Computed values

When InSiTe3 (C2/m, monoclinic) is calculated with DSH, the calculated E_gap is 1.26 eV.

When cubic ZnO2 (+3% equibiaxial strain in (001)) is calculated with AM05, the volume per atom is 10.0 A^3/atom.

When CoNiGa2 intermetallic (P4/mmm, tetragonal) is calculated with HSE, the lowest Γ-point phonon frequency excluding acoustic modes (imaginary reported as negative) is 123.9 cm⁻¹.

We ran LDA on NiAl4 intermetallic (I4/mmm, tetragonal) and found that its calculated E_gap is 0.00 eV.

We ran GGA-PBEsol on HfTiOS (P-3m1) and found that its formation energy per atom is -1.88 eV per atom.

When GaInSe2Te (Cm, monoclinic) (-1.5% equibiaxial strain in (001)) is calculated with rVV10, the volume per atom is 28.6 A^3/atom.

We ran r²SCAN on Sn4S5 (I4/m) (-1.2% biaxial strain in the (110) plane) and found that its c lattice constant is 5.520 Å, its crystallographic density Dx is 4.851 g/cm^3, its mean nearest-neighbour distance is 2.688 Å, its shortest bond length from Sn to its first coordination sphere is 2.675 Å, its maximum distance from Sn to its first-shell neighbors is 2.882 Å and its ε⊥ (normal to the (110) plane) is 0.990 %.

When CaZn2Ga3 intermetallic (P6/mmm, hexagonal) is calculated with PET-MAD-S 1.6 (machine-learned potential), the lowest Γ-point phonon frequency excluding acoustic modes (imaginary reported as negative) is 30.85 cm⁻¹.

When V3W2Al intermetallic (P4/mmm, tetragonal) is calculated with WC, the density of states within about 0.2 eV of the Fermi energy is 0.753 states/eV per atom.

We ran r²SCAN+D3(BJ)+SOC on LiYSn2 intermetallic (I4/mmm, tetragonal) and found that its formation energy per atom is -0.59 eV per atom.

When HfSrP2O8 (P-3, trigonal) is calculated with BLYP, the volume per atom is 14.8 A^3/atom.

When ZrTi2W (P4/mmm) is calculated with MS-PBEl, the density of states within about 0.2 eV of the Fermi energy is 1.515 states/eV per atom and the mean Fermi speed is 3.133 10⁵ m/s.

We ran HSE on AlGa4N4As (I-4m2, tetragonal) (external pressure of 10 GPa) and found that its calculated E_gap is 0.00 eV.

We ran r²SCAN on the hafnium niobium carbide HfNb3C4 (Pm-3m, cubic) and found that its formation energy per atom is -0.81 eV per atom.

When the zirconium zinc silicide Zr2ZnSi (P4/mmm, tetragonal) is calculated with optPBE-vdW, the volume per atom is 18.4 A^3/atom.

When MgCd2SSe2 (P3m1) is calculated with GGA-PBEsol, the polycrystalline shear modulus in the Voigt-Reuss-Hill approximation is 36.80 GPa, the E_VRH is 94.46 GPa, the elastic stiffness constant C11 is 121.4 GPa, the elastic stiffness constant C12 is 47.08 GPa and the elastic stiffness constant C13 is 49.76 GPa.